ωB97X-D3(BJ) predicts that the transition state of the gas-phase protolysis WH2Cp2 + HI → WH2CpI + CpH (reaction path with spin multiplicity 1) has a d(W–C) of the breaking bond of 2.17 Å, a breaking-bond W-C MBO of 2.54, a d(H–I) of the breaking bond of 2.52 Å, a breaking-bond H-I MBO of 0.14, a d(W–I) of the forming bond of 3.79 Å and a forming-bond W-I Mayer BO of 0.30.